With r2SCAN, we obtain for Rh$_{2}$SnY$_{2}$ (P4/mbm) a net magnetic moment μ of 0.00 Bohr magnetons per atom.

Calculations on GdLu$_{3}$O$_{6}$ (R3) with r2SCAN (remark: the magnetic order is undecided) yield a net magnetic moment μ of 0.70 Bohr magnetons per atom.

With r2SCAN, we obtain for tantalum oxynitride (TaON) (Pbca) a net magnetic moment μ of 0.00 Bohr magnetons per atom.

With r²SCAN+rVV10, we obtain for Be$_{3}$Hg$_{2}$Se$_{3}$ (Pmm2) a net magnetic moment μ of 0.00 Bohr magnetons per atom.

Calculations on Au$_{8}$Si$_{3}$ (Ibam) with r2SCAN yield a net magnetic moment μ of 0.00 Bohr magnetons per atom.

With r²SCAN+rVV10, we obtain for cadmium diarsenide (CdAs$_{2}$) (Pna2$_{1}$) a net magnetic moment μ of 0.00 Bohr magnetons per atom.

With r²SCAN+rVV10, we obtain for příbramite (CuSbSe2) (Pnma) a net magnetic moment μ of 0.00 Bohr magnetons per atom.

With r2SCAN, we obtain for magnesium nitride (Mg$_{3}$N$_{2}$) (R-3m) a net magnetic moment μ of 0.00 Bohr magnetons per atom.

Calculations on Ge$_{2}$InSbTe$_{6}$ (R3) with r²SCAN+rVV10 yield a net magnetic moment μ of 0.00 Bohr magnetons per atom.

With r²SCAN+rVV10, we obtain for CuF$_{4}$NO (P-1) a net magnetic moment μ of 0.00 Bohr magnetons per atom.

Calculations on As$_{2}$Cl$_{2}$Mg (R-3m) with HSE06+D3 yield a net magnetic moment μ of 0.00 Bohr magnetons per atom.

Calculations on Ca$_{2}$HNa$_{4}$ (P-3m1) with r²SCAN+rVV10 yield a net magnetic moment μ of 0.00 Bohr magnetons per atom.

Calculations on Al$_{2}$Zn (P4/nmm) with r²SCAN+rVV10 yield a net magnetic moment μ of 0.00 Bohr magnetons per atom.

Calculations on brownmillerite Fe$_{2}$O$_{5}$Sr$_{2}$ (Ima2) with r²SCAN+U yield a net magnetic moment μ of 0.00 Bohr magnetons per atom.

Calculations on As$_{2}$TaW (P-6m2) with r2SCAN yield a net magnetic moment μ of 0.00 Bohr magnetons per atom.

Calculations on Ca4CrIrV2O12 (P-1) with r²SCAN+U yield a net magnetic moment μ of 0.00 Bohr magnetons per atom.

Calculations on Sc2HfO5 (Cmcm) with r2SCAN yield a net magnetic moment μ of 0.00 Bohr magnetons per atom.

Calculations on Li4C4Bi (P-3m1) with r2SCAN yield a net magnetic moment μ of 0.00 Bohr magnetons per atom.

With HSE06, we obtain for Ir$_{2}$Rh (C2/m) a net magnetic moment μ of 0.00 Bohr magnetons per atom.

Calculations on NiSb3 (Im-3) with r2SCAN yield a net magnetic moment μ of 0.00 Bohr magnetons per atom.

Calculations on SrCdSeS (R3m) with HSE06+D3 yield a net magnetic moment μ of 0.00 Bohr magnetons per atom.

Calculations on CuLaS$_{3}$Sr (Pnma) with HSE06 yield a net magnetic moment μ of 0.00 Bohr magnetons per atom.

Calculations on In$_{4}$LiSe$_{5}$ (R-3m) with r2SCAN yield a net magnetic moment μ of 0.00 Bohr magnetons per atom.

With r²SCAN+U, we obtain for CrMnO$_{6}$V (P-1) a net magnetic moment μ of 0.00 Bohr magnetons per atom.

Calculations on Be$_{2}$GeO$_{4}$ (Pmn2$_{1}$) with r2SCAN yield a net magnetic moment μ of 0.00 Bohr magnetons per atom.

Calculations on In$_{2}$Ru$_{3}$Sb$_{5}$ (I4/mmm) with r²SCAN+rVV10 yield a net magnetic moment μ of 0.00 Bohr magnetons per atom.

With r2SCAN, we obtain for La8Pt3Te5 (R-3m) a net magnetic moment μ of 0.00 Bohr magnetons per atom.

With r²SCAN+U, we obtain for Cs$_{4}$Cu$_{6}$O$_{5}$ (P-62c) a net magnetic moment μ of 0.00 Bohr magnetons per atom.

Calculations on Al$_{2}$GeTe$_{4}$ (R-3m) with HSE06+D3 yield a net magnetic moment μ of 0.00 Bohr magnetons per atom.

With r²SCAN+rVV10, we obtain for BaGe$_{2}$Te$_{5}$ (R32) a net magnetic moment μ of 0.00 Bohr magnetons per atom.

With r2SCAN, we obtain for hafnium oxide (HfO$_{2}$) (Pbcn) a net magnetic moment μ of 0.00 Bohr magnetons per atom.

Calculations on La$_{2}$O$_{13}$Po$_{5}$ (I-4m2) with HSE06 yield a net magnetic moment μ of 0.00 Bohr magnetons per atom.